First-principles data

With r2SCAN meta-GGA, we obtain for AgSnF6 (P21/c) a magnetic moment per atom of 0.00 μ_B/atom.
Calculations on Cs2AgAlC6 (Pmm2) with r2SCAN meta-GGA yield a magnetic moment per atom of 0.00 μ_B/atom.
With r2SCAN meta-GGA, we obtain for LiBF4 (F222) a magnetic moment per atom of 0.00 μ_B/atom.
Calculations on PuPtZn (Imma) with DFT (PBE) yield a magnetic moment per atom of 0.00 μ_B/atom.
Calculations on SrRu2Si2 (I4/mmm) with DFT (PBE) yield a magnetic moment per atom of 0.00 μ_B/atom.
With r2SCAN+U, we obtain for NaCo2O4 (C2/m) a magnetic moment per atom of 0.00 μ_B/atom.
Calculations on KAg2LaTe4 (I4mm) with r2SCAN+rVV10 yield a magnetic moment per atom of 0.00 μ_B/atom.
Calculations on K5Co8S10 (P1) with r2SCAN meta-GGA yield a magnetic moment per atom of 0.22 μ_B/atom.
Calculations on LaTi2Si2 (I4/mmm) with DFT (PBE) yield a magnetic moment per atom of 0.17 μ_B/atom.
With r2SCAN+rVV10, we obtain for Ag3Tl3P2 (R-3m) a magnetic moment per atom of 0.00 μ_B/atom.
Calculations on LaCrSiN (P4/nmm) with r2SCAN meta-GGA yield a magnetic moment per atom of 0.00 μ_B/atom.
Calculations on Sr3Bi2Te3 (Pmm2) with r2SCAN meta-GGA yield a magnetic moment per atom of 0.00 μ_B/atom.
Calculations on GdIr6SnB2 (P4/mmm) with DFT (PBE) yield a magnetic moment per atom of 0.00 μ_B/atom.
With r2SCAN meta-GGA, we obtain for hexagonal BaTiS3 (P63/mmc) a magnetic moment per atom of 0.00 μ_B/atom.
Calculations on BaRhTe (P6_3/mmc) with DFT (PBE) yield a magnetic moment per atom of 0.00 μ_B/atom.
With r2SCAN+rVV10, we obtain for ReO3Cl (Immm) a magnetic moment per atom of 0.00 μ_B/atom.
With r2SCAN+U+rVV10, we obtain for Mn(AsF6)F2 (Imm2) a magnetic moment per atom of 0.00 μ_B/atom.
Calculations on Na2AgAs (Cmcm) with r2SCAN meta-GGA yield a magnetic moment per atom of 0.00 μ_B/atom.
With r2SCAN+U+rVV10, we obtain for CoPtI4 (P4_2/mcm) a magnetic moment per atom of 0.00 μ_B/atom.
Calculations on CaMn4Pd3O12 (Im-3) with DFT (PBE) yield a magnetic moment per atom of 0.00 μ_B/atom.
Calculations on D03 Ti3Nb with r2SCAN meta-GGA yield a magnetic moment per atom of 0.00 μ_B/atom.
With r2SCAN+rVV10, we obtain for AgBeBO3 (P1) a magnetic moment per atom of 0.00 μ_B/atom.
Calculations on NaGeOsO5 (C2/c) with r2SCAN+rVV10 yield a magnetic moment per atom of 0.00 μ_B/atom.
With r2SCAN meta-GGA, we obtain for Mg3Au (I-4) a magnetic moment per atom of 0.00 μ_B/atom.